Relaxed structures from a DFT study of CH3OH adsorbed on Ru(0001) precovered with 1.3 dmpd per nm²

They can include metastable forms and reference structures, such as a clean host or a free molecule. Learned potentials proposed many of the starting structures, and made any amorphous part.

A slab (C15H26ORu100), relaxed in rev-vdW-DF2 with the first 50 atoms held:
142
Lattice="13.5531 0 0 -6.7765 11.7373 0 0 0 25" pbc="T T F"
Ru 0 1.565 6
Ru 2.711 1.565 6
Ru 5.421 1.565 6
Ru 8.132 1.565 6
Ru 10.842 1.565 6
Ru -1.355 3.912 6
Ru 1.355 3.912 6
Ru 4.066 3.912 6
Ru 6.777 3.912 6
Ru 9.487 3.912 6
Ru -2.711 6.26 6
Ru 0 6.26 6
Ru 2.711 6.26 6
Ru 5.421 6.26 6
Ru 8.132 6.26 6
Ru -4.066 8.607 6
Ru -1.355 8.607 6
Ru 1.355 8.607 6
Ru 4.066 8.607 6
Ru 6.776 8.607 6
Ru -5.421 10.955 6
Ru -2.711 10.955 6
Ru 0 10.955 6
Ru 2.711 10.955 6
Ru 5.421 10.955 6
Ru 1.355 0.782 8.138
Ru 4.066 0.782 8.138
Ru 6.777 0.782 8.138
Ru 9.487 0.782 8.138
Ru 12.198 0.782 8.138
Ru 0 3.13 8.138
Ru 2.711 3.13 8.138
Ru 5.421 3.13 8.138
Ru 8.132 3.13 8.138
Ru 10.843 3.13 8.138
Ru -1.355 5.477 8.138
Ru 1.355 5.477 8.138
Ru 4.066 5.477 8.138
Ru 6.777 5.477 8.138
Ru 9.487 5.477 8.138
Ru -2.711 7.825 8.138
Ru 0 7.825 8.138
Ru 2.711 7.825 8.138
Ru 5.421 7.825 8.138
Ru 8.132 7.825 8.138
Ru -4.066 10.172 8.138
Ru -1.355 10.172 8.138
Ru 1.355 10.172 8.138
Ru 4.066 10.172 8.138
Ru 6.777 10.172 8.138
Ru 5.429 1.562 10.224
Ru 1.357 3.917 10.249
Ru 9.493 3.905 10.246
Ru -4.06 8.619 10.233
Ru 0.002 1.565 10.284
Ru 2.722 1.565 10.265
Ru 8.129 1.554 10.289
Ru 10.844 1.562 10.28
Ru -1.366 3.908 10.282
Ru 4.053 3.905 10.279
Ru 6.78 3.923 10.29
Ru -2.721 6.256 10.281
Ru -0.003 6.259 10.275
Ru 2.705 6.257 10.275
Ru 5.415 6.257 10.277
Ru 8.13 6.269 10.263
Ru -1.345 8.606 10.28
Ru 1.354 8.606 10.267
Ru 4.064 8.612 10.282
Ru 6.777 8.604 10.269
Ru 2.712 10.947 10.274
Ru -5.419 10.951 10.274
Ru -2.716 10.961 10.278
Ru -0.001 10.963 10.273
Ru 5.42 10.956 10.27
Ru 1.333 0.742 12.346
Ru 6.783 0.755 12.348
Ru 12.222 0.78 12.326
Ru 5.431 3.146 12.336
Ru 8.123 3.109 12.344
Ru -1.347 5.511 12.321
Ru 4.099 5.507 12.333
Ru 6.733 5.481 12.345
Ru -2.681 7.829 12.347
Ru 0.004 7.822 12.336
Ru 2.712 7.824 12.335
Ru 5.386 7.834 12.329
Ru 1.337 10.146 12.33
Ru -4.084 10.171 12.337
Ru -1.329 10.157 12.325
Ru 4.083 10.152 12.329
Ru 6.747 10.19 12.328
Ru 4.078 0.749 12.43
Ru 9.494 0.734 12.363
Ru -0.035 3.133 12.363
Ru 10.885 3.104 12.358
Ru 1.344 5.516 12.365
Ru 8.112 7.843 12.419
Ru 2.694 3.164 12.472
Ru 9.508 5.44 12.464
C 5.202 1.648 14.12
C 1.317 3.903 14.097
C 9.437 3.859 14.072
C -4.15 8.345 14.146
H 5.325 2.779 14.259
H 0.371 3.308 14.346
H 8.446 3.315 14.297
C 8.347 6.058 14.347
H -3.114 7.889 14.283
C 2.699 1.88 14.375
H 10.267 3.202 14.447
C 3.921 1.084 14.545
H 1.762 1.285 14.523
H 1.166 4.959 14.453
H 7.359 5.539 14.477
C 8.263 7.513 14.528
H 6.094 1.156 14.562
C 2.57 3.308 14.584
C 9.518 5.234 14.58
H -4.145 9.357 14.589
H 1.822 11.726 14.604
O 9.323 0.657 14.672
H 3.909 10.846 15.114
H -1.973 5.171 15.222
H 3.533 5.15 15.183
H 6.241 7.562 15.293
H 7.061 9.141 15.292
H -2.086 10.951 15.328
H 11.25 0.788 15.363
C 10.394 0.11 15.475
C 3.409 4.114 15.542
C 7.21 8.063 15.457
H -3.848 11.184 15.538
C -2.871 11.692 15.543
C -2.945 5.562 15.567
H 4.406 3.688 15.709
H -2.836 6.636 15.752
H 10.074 0.065 16.527
H 2.897 4.153 16.521
H 10.373 5.081 16.535
H 7.505 7.904 16.512
H 4.067 0.348 16.566

A slab (C15H26ORu100), relaxed in rev-vdW-DF2 with the first 50 atoms held:
142
Lattice="13.5531 0 0 -6.7765 11.7373 0 0 0 25" pbc="T T F"
Ru 0 1.565 6
Ru 2.711 1.565 6
Ru 5.421 1.565 6
Ru 8.132 1.565 6
Ru 10.842 1.565 6
Ru -1.355 3.912 6
Ru 1.355 3.912 6
Ru 4.066 3.912 6
Ru 6.777 3.912 6
Ru 9.487 3.912 6
Ru -2.711 6.26 6
Ru 0 6.26 6
Ru 2.711 6.26 6
Ru 5.421 6.26 6
Ru 8.132 6.26 6
Ru -4.066 8.607 6
Ru -1.355 8.607 6
Ru 1.355 8.607 6
Ru 4.066 8.607 6
Ru 6.776 8.607 6
Ru -5.421 10.955 6
Ru -2.711 10.955 6
Ru 0 10.955 6
Ru 2.711 10.955 6
Ru 5.421 10.955 6
Ru 1.355 0.782 8.138
Ru 4.066 0.782 8.138
Ru 6.777 0.782 8.138
Ru 9.487 0.782 8.138
Ru 12.198 0.782 8.138
Ru 0 3.13 8.138
Ru 2.711 3.13 8.138
Ru 5.421 3.13 8.138
Ru 8.132 3.13 8.138
Ru 10.843 3.13 8.138
Ru -1.355 5.477 8.138
Ru 1.355 5.477 8.138
Ru 4.066 5.477 8.138
Ru 6.777 5.477 8.138
Ru 9.487 5.477 8.138
Ru -2.711 7.825 8.138
Ru 0 7.825 8.138
Ru 2.711 7.825 8.138
Ru 5.421 7.825 8.138
Ru 8.132 7.825 8.138
Ru -4.066 10.172 8.138
Ru -1.355 10.172 8.138
Ru 1.355 10.172 8.138
Ru 4.066 10.172 8.138
Ru 6.777 10.172 8.138
Ru 0.001 1.566 10.28
Ru 2.708 1.566 10.28
Ru 5.417 1.565 10.274
Ru 8.132 1.555 10.285
Ru 10.844 1.561 10.298
Ru -1.364 3.909 10.261
Ru 1.352 3.914 10.274
Ru 4.064 3.919 10.271
Ru 6.77 3.905 10.265
Ru 9.489 3.912 10.27
Ru -2.717 6.267 10.268
Ru 0.003 6.259 10.283
Ru 2.713 6.254 10.277
Ru 5.419 6.262 10.271
Ru 8.126 6.267 10.264
Ru -4.059 8.602 10.252
Ru -1.353 8.607 10.286
Ru 1.357 8.605 10.274
Ru 4.072 8.608 10.278
Ru 6.779 8.614 10.272
Ru 0.002 10.947 10.272
Ru -5.426 10.957 10.27
Ru -2.709 10.957 10.268
Ru 2.712 10.96 10.253
Ru 5.426 10.956 10.289
Ru 1.371 0.824 12.328
Ru 4.03 0.794 12.342
Ru 9.494 0.815 12.348
Ru 0.001 3.149 12.328
Ru 2.713 3.142 12.338
Ru 5.388 3.147 12.33
Ru 8.133 3.124 12.333
Ru 10.862 3.121 12.327
Ru -1.326 5.465 12.33
Ru 1.346 5.471 12.339
Ru 4.066 5.477 12.336
Ru 6.741 5.451 12.349
Ru -2.665 7.82 12.347
Ru -0.03 7.78 12.333
Ru 5.411 7.794 12.325
Ru -1.387 10.158 12.348
Ru 6.747 0.804 12.424
Ru 12.205 0.806 12.378
Ru 9.49 5.446 12.405
Ru 2.741 7.796 12.364
Ru 8.095 7.844 12.425
Ru 1.355 10.116 12.444
Ru 4.088 10.133 12.36
Ru -4.096 10.199 12.359
Ru 6.785 10.191 12.361
C -5.297 9.406 14.141
C 2.719 9.414 14.12
C 8.222 4.9 14.164
C -1.169 11.683 14.152
H 7.196 5.359 14.313
C 9.321 7.166 14.341
H -1.293 10.558 14.285
H -4.291 9.901 14.364
H 3.657 10.018 14.361
C 1.341 11.461 14.37
H 9.057 0.312 14.53
C 9.379 5.716 14.525
H -3.242 7.679 14.477
H 2.865 8.38 14.519
H 4.723 0.445 14.597
C 6.894 0.509 14.552
H 8.221 3.889 14.605
C 8.155 7.997 14.553
C 1.459 10.03 14.563
H 7.464 10.04 14.595
O 12.121 0.635 14.693
H 5.536 11.408 14.657
H 0.582 1.047 15.174
H 10.588 4.063 15.221
H -2.134 5.638 15.242
H 6.083 8.031 15.179
H 0.469 8.202 15.166
H 6.157 2.415 15.286
H -0.595 2.373 15.382
C 10.45 5.14 15.414
C -0.439 1.294 15.512
C 6.917 1.655 15.53
H 7.908 2.133 15.547
C 7.06 7.668 15.541
C 0.615 9.234 15.528
H -0.371 9.676 15.713
H 6.966 6.598 15.754
H 10.18 5.272 16.48
H 7.28 8.176 16.498
H 1.14 9.18 16.5
H 12.968 1.01 16.566
H 6.716 1.281 16.552

A slab (C15H26ORu100), relaxed in rev-vdW-DF2 with the first 50 atoms held:
142
Lattice="13.5531 0 0 -6.7765 11.7373 0 0 0 25" pbc="T T F"
Ru 0 1.565 6
Ru 2.711 1.565 6
Ru 5.421 1.565 6
Ru 8.132 1.565 6
Ru 10.842 1.565 6
Ru -1.355 3.912 6
Ru 1.355 3.912 6
Ru 4.066 3.912 6
Ru 6.777 3.912 6
Ru 9.487 3.912 6
Ru -2.711 6.26 6
Ru 0 6.26 6
Ru 2.711 6.26 6
Ru 5.421 6.26 6
Ru 8.132 6.26 6
Ru -4.066 8.607 6
Ru -1.355 8.607 6
Ru 1.355 8.607 6
Ru 4.066 8.607 6
Ru 6.776 8.607 6
Ru -5.421 10.955 6
Ru -2.711 10.955 6
Ru 0 10.955 6
Ru 2.711 10.955 6
Ru 5.421 10.955 6
Ru 1.355 0.782 8.138
Ru 4.066 0.782 8.138
Ru 6.777 0.782 8.138
Ru 9.487 0.782 8.138
Ru 12.198 0.782 8.138
Ru 0 3.13 8.138
Ru 2.711 3.13 8.138
Ru 5.421 3.13 8.138
Ru 8.132 3.13 8.138
Ru 10.843 3.13 8.138
Ru -1.355 5.477 8.138
Ru 1.355 5.477 8.138
Ru 4.066 5.477 8.138
Ru 6.777 5.477 8.138
Ru 9.487 5.477 8.138
Ru -2.711 7.825 8.138
Ru 0 7.825 8.138
Ru 2.711 7.825 8.138
Ru 5.421 7.825 8.138
Ru 8.132 7.825 8.138
Ru -4.066 10.172 8.138
Ru -1.355 10.172 8.138
Ru 1.355 10.172 8.138
Ru 4.066 10.172 8.138
Ru 6.777 10.172 8.138
Ru 5.429 1.561 10.227
Ru 1.357 3.919 10.246
Ru 0.002 1.564 10.286
Ru 2.721 1.562 10.265
Ru 8.132 1.558 10.292
Ru 10.844 1.562 10.278
Ru -1.369 3.912 10.267
Ru 4.053 3.907 10.275
Ru 6.782 3.917 10.277
Ru 9.491 3.905 10.267
Ru -2.72 6.267 10.27
Ru 0 6.258 10.278
Ru 2.704 6.258 10.275
Ru 5.419 6.26 10.279
Ru 8.122 6.267 10.261
Ru -4.061 8.601 10.26
Ru -1.354 8.606 10.289
Ru 1.354 8.608 10.266
Ru 4.064 8.612 10.28
Ru 6.778 8.61 10.277
Ru -5.422 10.959 10.274
Ru -2.708 10.963 10.277
Ru 0.001 10.959 10.277
Ru 2.714 10.951 10.281
Ru 5.418 10.953 10.274
Ru 1.332 0.781 12.344
Ru 6.781 0.759 12.346
Ru 12.214 0.78 12.326
Ru 5.417 3.135 12.337
Ru 8.142 3.126 12.332
Ru 10.889 3.118 12.322
Ru 6.74 5.45 12.342
Ru -1.365 5.487 12.317
Ru 4.094 5.508 12.327
Ru -2.654 7.823 12.349
Ru 0.003 7.824 12.338
Ru 2.709 7.825 12.339
Ru 5.361 7.826 12.333
Ru -1.342 10.145 12.336
Ru 1.345 10.148 12.333
Ru -4.067 10.169 12.339
Ru 4.069 10.152 12.332
Ru 4.082 0.747 12.434
Ru 9.498 0.773 12.376
Ru -0.044 3.137 12.366
Ru 9.49 5.441 12.408
Ru 1.342 5.521 12.367
Ru 8.081 7.848 12.444
Ru 6.762 10.202 12.361
Ru 2.694 3.164 12.471
C 5.206 1.668 14.112
C 1.31 3.913 14.095
C -5.345 9.309 14.127
H 5.323 2.805 14.247
C 8.217 4.813 14.159
H 0.362 3.32 14.346
H 7.191 5.261 14.32
H -4.335 9.787 14.329
C 2.7 1.89 14.372
C 9.288 7.09 14.37
H 1.763 1.291 14.522
H 1.16 4.968 14.455
C 9.365 5.64 14.532
H -3.287 7.612 14.525
H 7.401 9.961 14.534
C 3.929 1.102 14.551
H 6.1 1.184 14.561
C 2.563 3.318 14.582
H 8.224 3.787 14.586
C 8.106 7.91 14.566
H 1.867 11.718 14.638
O 9.294 0.721 14.679
H 10.609 3.996 15.185
H 3.533 5.158 15.178
H -2.146 5.589 15.242
H 6.037 7.989 15.191
H 4.032 11.087 15.2
H 11.187 1.089 15.37
C 10.45 5.064 15.405
H -2.067 10.988 15.373
C 10.409 0.328 15.513
C 3.404 4.124 15.539
C 7 7.58 15.54
C 3.944 0.012 15.593
H 4.397 3.691 15.711
H 6.871 6.506 15.713
H -3.81 11.251 15.665
H 2.889 4.169 16.517
H 10.181 5.167 16.474
H 7.234 8.045 16.516
H 10.086 0.3 16.565
H 4.162 0.447 16.587

A slab (C15H26ORu100), relaxed in rev-vdW-DF2 with the first 50 atoms held:
142
Lattice="13.5531 0 0 -6.7765 11.7373 0 0 0 25" pbc="T T F"
Ru 0 1.565 6
Ru 2.711 1.565 6
Ru 5.421 1.565 6
Ru 8.132 1.565 6
Ru 10.842 1.565 6
Ru -1.355 3.912 6
Ru 1.355 3.912 6
Ru 4.066 3.912 6
Ru 6.777 3.912 6
Ru 9.487 3.912 6
Ru -2.711 6.26 6
Ru 0 6.26 6
Ru 2.711 6.26 6
Ru 5.421 6.26 6
Ru 8.132 6.26 6
Ru -4.066 8.607 6
Ru -1.355 8.607 6
Ru 1.355 8.607 6
Ru 4.066 8.607 6
Ru 6.776 8.607 6
Ru -5.421 10.955 6
Ru -2.711 10.955 6
Ru 0 10.955 6
Ru 2.711 10.955 6
Ru 5.421 10.955 6
Ru 1.355 0.782 8.138
Ru 4.066 0.782 8.138
Ru 6.777 0.782 8.138
Ru 9.487 0.782 8.138
Ru 12.198 0.782 8.138
Ru 0 3.13 8.138
Ru 2.711 3.13 8.138
Ru 5.421 3.13 8.138
Ru 8.132 3.13 8.138
Ru 10.843 3.13 8.138
Ru -1.355 5.477 8.138
Ru 1.355 5.477 8.138
Ru 4.066 5.477 8.138
Ru 6.777 5.477 8.138
Ru 9.487 5.477 8.138
Ru -2.711 7.825 8.138
Ru 0 7.825 8.138
Ru 2.711 7.825 8.138
Ru 5.421 7.825 8.138
Ru 8.132 7.825 8.138
Ru -4.066 10.172 8.138
Ru -1.355 10.172 8.138
Ru 1.355 10.172 8.138
Ru 4.066 10.172 8.138
Ru 6.777 10.172 8.138
Ru 4.072 3.917 10.23
Ru -2.705 10.952 10.246
Ru -0.01 1.565 10.267
Ru 2.714 1.574 10.264
Ru 5.411 1.558 10.275
Ru 8.127 1.557 10.276
Ru 10.843 1.561 10.268
Ru -1.363 3.914 10.28
Ru 1.359 3.903 10.277
Ru 6.785 3.916 10.276
Ru 9.483 3.915 10.266
Ru -2.705 6.253 10.254
Ru -0.002 6.261 10.291
Ru 2.713 6.255 10.275
Ru 5.416 6.262 10.282
Ru 8.13 6.263 10.277
Ru -4.067 8.607 10.273
Ru -1.346 8.608 10.278
Ru 1.357 8.604 10.276
Ru 4.066 8.608 10.274
Ru 6.771 8.604 10.269
Ru -0.004 10.946 10.277
Ru 2.714 10.948 10.283
Ru -5.421 10.954 10.281
Ru 5.419 10.95 10.278
Ru 1.305 0.786 12.342
Ru 6.796 0.767 12.323
Ru 12.235 0.755 12.335
Ru 0 3.119 12.327
Ru 5.448 3.133 12.339
Ru 8.103 3.095 12.344
Ru 1.324 5.483 12.33
Ru 6.751 5.491 12.324
Ru -2.704 7.814 12.344
Ru 0.018 7.828 12.34
Ru 2.71 7.824 12.338
Ru 5.413 7.815 12.335
Ru 1.36 10.169 12.338
Ru 4.076 10.162 12.344
Ru 6.77 10.165 12.33
Ru 9.48 0.742 12.352
Ru 2.695 3.143 12.432
Ru 10.845 3.09 12.418
Ru -1.302 5.473 12.352
Ru 4.064 5.503 12.357
Ru 9.438 5.502 12.445
Ru 8.117 7.858 12.354
Ru -1.319 10.137 12.361
Ru -4.087 10.171 12.352
Ru 4.096 0.748 12.471
C 9.533 2.51 14.146
C 4.039 3.723 14.11
C -3.997 7.019 14.122
C -2.737 10.953 14.102
H 8.497 2.963 14.284
H 5.088 3.28 14.252
H -2.987 7.504 14.344
H -3.736 10.454 14.346
C 3.001 1.431 14.397
C 10.605 4.789 14.358
C 10.665 3.339 14.546
H 4.048 4.749 14.543
H -1.963 5.299 14.516
H 8.747 7.675 14.522
H -1.906 10.284 14.453
C 4.175 0.599 14.581
H 2.029 0.921 14.589
H 9.525 1.493 14.591
C 2.928 2.886 14.557
C 9.438 5.623 14.565
H 6.685 11.569 14.683
H 6.259 0.479 15.147
H 7.364 5.713 15.169
H 11.904 1.726 15.322
H 1.662 4.479 15.306
H -0.917 3.35 15.396
C 5.315 0.919 15.513
H 1.013 2.823 15.527
C 11.694 2.791 15.494
C 1.925 3.435 15.535
C 8.323 5.299 15.528
O -6.657 11.614 15.648
H 5.467 1.995 15.655
H 8.193 4.224 15.7
H 7.591 9.628 15.753
H 5.827 9.832 15.98
C 6.812 10.291 16.176
H 5.101 0.48 16.505
H 11.345 2.907 16.538
H 8.547 5.765 16.505
H 2.339 3.395 16.56
H 6.963 10.368 17.261
